DFT results

DFT-HSE06 gives Ga2AlSbAs2 (C222) (remark: doubtful: the cell and its end members may not have kept one structure) an energy of mixing from Ga2AlSb3 and Ga2AlAs3 in the F222 structure of 28.13 meV/atom.